Calculated properties

crystal; case; theory; remark; result
bare non-crystalline InGaZnO₄; "N atom (bonded to 2 C and Ta; one of 3 alike) of intact adsorbed Ta(NMe2)5, coverage = 0.86/nm2"; r²SCAN ΔSCF on r²SCAN+rVV10 geometries; "its lab check passed, but had no case like this; one small patch, and a learned potential made the glass; partly dissociated, with a bond stretched by over 18%; at best metastable, as a reacted form is lower; a bond of the surface opens"; core-level N 1s binding energy (from the vacuum level of the adsorbate-free surface, calibrated to one measured line) 403.49 eV
α-cristobalite SiO2(101) with 4.9 single silanols per nm²; "C atom (in a molecule with no bond to the surface; bonded to 2 H, N and C) of intact adsorbed BuNH2, coverage 0.61 per nm²"; r²SCAN on r²SCAN+rVV10 geometries; -; "Bader charge of C (ground state) 0.34 e; Bader charge of C (with the core hole, counting its charge) -0.75 e; adsorbate's gain of Bader electrons with the core hole (which overstates the charge transfer) 0.08"